Simulation summary

Ru2Al3 (I4/mmm), vacancy-mediated migration of Ca, on Al's site, paired with a vacancy of Al, rich limits set by the pure elements or spontaneous vacancies, ignoring other compounds by optB86b-vdW on r²SCAN geometries (remark: the same calculation in r2SCAN missed its lab check; an upper bound; diffusion in real samples may be far faster) → activation energy of diffusion with equilibrium vacancies, Ru-rich 2.85 eV, activation energy of diffusion with equilibrium vacancies, Al-rich 3.96 eV
ScAl (Pm-3m), Ti migration by the vacancy mechanism, on Sc's site, paired with a vacancy of Sc, rich limits set by the pure elements or spontaneous vacancies, ignoring other compounds by RPBE on r²SCAN geometries (remark: the same calculation in r2SCAN missed its lab check; the whole cell distorts, so it may depend on the cell's size; diffusion in real samples may be far faster) → activation energy of diffusion with equilibrium vacancies, Sc-rich 2.44 eV, activation energy of diffusion with equilibrium vacancies, Al-rich 1.58 eV